DFT results

formula; system; functional; remark; E_pass (vs. Br₂ molecules, E_F at In₀.₅Ga₀.₅As midgap, exothermic if negative) [eV]; passivation reaction energy (negative if exothermic) from HBr, releasing 1/2 H₂, Fermi level at mid-gap of In₀.₅Ga₀.₅As [eV]
an As dangling bond (backed by one Al, one Ga and one In) with added Br near the interface of Al2O3 on As-terminated In0.5Ga0.5As(001); 0.8 Å into the In0.5Ga0.5As from interface 2, the lower As-terminated (001) face of In0.5Ga0.5As against Al2O3; HSE06; "one site in one model; the defect moves or rebonds away from this site; the site was built around H, so may be tight; a lower structure may be missing; the passivant doesn't stay bonded at the defect; not checked against measurements"; -1.12; -0.57